formula & symmetry & system & functional & remark & result & measured \\
\hline
NiCu3 & P4/mmm & Li substituting for Cu (next to 8 Cu and 4 Ni), 1 in 24 & SevenNet-l3i5 (machine-learned potential) & - & substitutional energy -0.23 eV & - \\
V6WO12 & R-3 & neutral W-on-V antisite, 38-atom cell, from the pure elements & HSE06 & doubtful: it includes the strain energy of another functional's geometry & formation energy 3.09 eV & - \\
Ba1 Si1 Sr1(100) & Pnma, orthorhombic & slab thickness = 8.4 Å & SG4 & doubtful: it includes the strain energy of another functional's geometry & surface energy γ 0.58 J m-2 & - \\
Dy1 Ga1 In3 Ti2 & Fmm2, orthorhombic & - & PBEsol & - & formation enthalpy -0.37 eV per atom & - \\
Au4 Cr1 Pd4(100) & I4/mmm, tetragonal & slab thickness = 8.4 Å & HSE06 & not the ground state & vacuum work function 4.82 eV & - \\
Al8 Co3 Cu4 Rh1 & Imm2, orthorhombic & - & HSE06 & - & density of states within about 0.4 eV of the Fermi energy 0.089 states/eV per atom & - \\
wurtzite BN & - & - & LDA & - & calculated largest E$_{g}$ near the Fermi energy 4.963 eV; calculated E$_{LUMO}$ − E$_{HOMO}$ 4.963 eV & BN (hexagonal (h-BN), P63/mmc): band gap 5.8 eV (reflection) \\
Ga3 In1 Se4 & - & neutral $\mathrm{V_{In}}$ center in a sheet, 32-site supercell & r2SCAN & - & net μ$_{spin}$ per cell 1 μ_B; maximum spin magnetic moment on a single atom 0.200 μ_B & - \\